Calculated properties

We ran DFT (r2SCAN) on SnPtSr (space group P2<sub>1</sub>/c) and found that its nearest-neighbour bond length d(Pt–Sn) is 2.60 Å and its nearest-neighbour bond length d(Sr–Pt) is 3.05 Å. We ran DFT (r2SCAN) on AuPd<sub>8</sub>Fe<sub>2</sub> (space group C2/m) and found that its incompressibility is 176 GPa. We ran r2SCAN+rVV10 on PbMgAcI (space group R-3m) and found that its electron DOS mass m<sub>de</sub> is 1.2 m_0, its conduction-band effective DOS at 300 K is 3.2e+19 per cm³, its energy distance from the lowest conduction band to the next is 0.21 eV, its hole effective mass m<sub>h</sub>* is 1.5 m_0, its m*<sub>DOS</sub>,h is 2.5 m_0 and its effective valence band density of states (300 K) is 1e+20 per cm³. When Pb<sub>3</sub>BaO<sub>4</sub> (space group P-62c) is calculated with r2SCAN shifted to the HSE06 gap, the direct-transition absorption onset at α = 1 × 10⁴ cm⁻¹ is 2.95 eV, the calculated energy difference ΔE (absorption onset minus band gap) is 0.03 eV, the direct-transition absorption onset at α = 10 × 10⁴ cm⁻¹ is 3.98 eV, the α<sub>direct</sub> at λ = 589 nm is 0.00 per μm and the ideal PCE at 0.5 μm absorber thickness (direct transitions only) is 5.0 %. When IrNiO<sub>4</sub> (space group Cmmm) is calculated with hybrid DFT (HSE06), the CBM effective mass is 1.10 m_0. We ran DFT (r2SCAN) on recoil-free γ-ray resonance absorption by tin-119 in SnGaIrCa (space group Cmc2<sub>1</sub>) and found that its Sn isomer shift δ (vs. CaSnO<sub>3</sub> or SnO<sub>2</sub>) is 1.75 mm/s, its quadrupole splitting (QS) at the Sn site is -0.96 mm/s, its principal EFG component V<sub>zz</sub> at the Sn site is 11.5 ×10²¹ V/m² and its Sn-site field-gradient asymmetry parameter is 0.14. We ran DFT (r2SCAN) on AlCu<sub>11</sub>Y (space group C2/m) and found that its interband part of Im ε(ω) at a photon energy of 0.5 eV is 131, its interband part of Im ε(ω) at a photon energy of 0.75 eV is 78, its interband part of Im ε(ω) at a photon energy of 1 eV is 47, its interband part of Im ε(ω) at a photon energy of 1.25 eV is 33, its interband part of Im ε(ω) at a photon energy of 1.5 eV is 21 and its interband part of Im ε(ω) at a photon energy of 2 eV is 12. We ran DFT (r2SCAN) on CuNi<sub>4</sub>La<sub>2</sub>B<sub>4</sub> (space group C2/m) and found that its interband part of Im ε(ω) at a photon energy of 0.5 eV is 32, its interband part of Im ε(ω) at a photon energy of 0.75 eV is 22, its interband part of Im ε(ω) at a photon energy of 1 eV is 23, its interband part of Im ε(ω) at a photon energy of 1.25 eV is 28, its interband part of Im ε(ω) at a photon energy of 1.5 eV is 27 and its interband part of Im ε(ω) at a photon energy of 2 eV is 20. When Au<sub>3</sub>Ir<sub>2</sub>Zr<sub>3</sub> (space group P-62m) is calculated with DFT (r2SCAN), the nearest-neighbour bond length d(Zr–Ir) is 2.74 Å and the distance between nearest gold atoms is 2.88 Å. We ran DFT (r2SCAN) on Bi<sub>4</sub>Rh<sub>7</sub>S<sub>4</sub> (space group C2/m) and found that its rhodium 4d density of states at the Fermi energy per eV per rhodium atom is 0.67, its bismuth 6s density of states at the Fermi energy per eV per bismuth atom is 0.10, its bismuth 6p density of states at the Fermi energy per eV per bismuth atom is 0.33 and its sulfur 3p density of states at the Fermi energy per eV per sulfur atom is 0.21. When Pt<sub>6</sub>FeLi (space group Fm-3m) is calculated with DFT (r2SCAN), the real part ε<sub>1</sub> of the complex permittivity for 633 nm light is -15 and the imaginary relative permittivity (2nk) at 633 nm is 29. When W3O6(P2O7) (space group P21/m) is calculated with r2SCAN+U, the J<sub>s</sub> is 0.039 T and the P(E<sub>F</sub>) is 44 %.